DFT results

r2SCAN predicts that Zn2NCl (P-4m2) has a density of 4.65 g/cm^3, a formation energy ΔE_cp relative to the most competing phases of 87 meV per atom and an atomization energy per atom of 2.82 eV atom⁻¹.